First-principles data

Task: estimate the r²SCAN result for Sr2RuIO6 (P-1, No. 2).
Answer: enthalpy of formation -1.85 eV atom⁻¹